Calculated properties

| Formula | Space group | Method | Electronic permittivity |
|---|---|---|---|
| KCuCl2 | C2/m | r2SCAN meta-GGA | 2.75 |